Simulation summary

DFT (r2SCAN) predicts that CdGeO3 ilmenite has a γ_min for Γ-point modes with ω > 50 cm⁻¹ of 0.84, a Grüneisen constant of the highest-wavenumber vibration at the Brillouin zone centre of 1.16, a pressure derivative of the highest zone-centre vibrational frequency of 4.74 cm⁻¹ per GPa, a highest Γ-point phonon frequency without LO–TO splitting of 704 1/cm, a pressure derivative of the highest Raman-active phonon frequency of 4.74 cm⁻¹ per GPa and a bulk modulus under hydrostatic pressure of 173 GPa.